Compound  Space group  Functional  Result
tetragonal Li2CoCuO4  I-4m2  DFT (r2SCAN)  density of states within about 0.2 eV of the Fermi level 0.350 states/eV per atom; spin polarisation near the Fermi level -10.77 %
CuAu-ordered In0.5Ga0.5P  -  PBEsol+D3(BJ)  volume 22 Å³/atom